First-principles data

With ωB97M-V//ωB97X-D3(BJ), we obtain for the gas-phase DEA reaction SeH(SH) + e⁻ → Se(SH) + H⁻ (remark: not checked against measurements) a thermodynamic threshold energy at 0 K of 2.07 eV.

Calculations on the reaction Sn (second layer) + Si (top layer) → Sn (top layer) + Si (second layer) (direct exchange between the top two layers; the two bonded atoms swap places directly, with no adatom or vacancy to help) on biaxially strained H-covered Si(001)-(2×1), ε = +1.5% (2.44 nm² surface cell) with transition-state theory on RPBE//r2SCAN+rVV10 (remark: not checked against measurements) yield a log10(k/s⁻¹) at 400 °C of -3.8, a log10(k/s⁻¹) at 600 °C of 0.3, a log10(k/s⁻¹) at 800 °C of 3.0 and a log10(k/s⁻¹) at 1000 °C of 4.8.

Calculations on As on Nb's site in B-Nb2O5 (space group C2/c) with HSE06 (remark: the carriers may be the host's own; a charge may not be stable; a further charge may be stable) yield a maximum stable charge state, q_max of 4 e.

Calculations on Ti-doped polar orthorhombic Hf0.5Zr0.5O2 (Pca2₁) with Ti on 6.25% of cation sites (single-domain (001) epitaxial film at -2% in-plane biaxial strain, single Hf15Zr15Ti2O64 SQS, 1 ∥ long axis, 3 ∥ polarization defined relative to the fluorite phase) with LDA (remark: not checked against measurements) yield a stiffness coefficient C44 of 92 GPa, a stiffness coefficient C55 of 105 GPa and a stiffness coefficient C66 of 154 GPa.